orthorhombic Mo5NbTa6 in No. 71 was studied in HSEsol, where its volume equals 16 Å³/atom.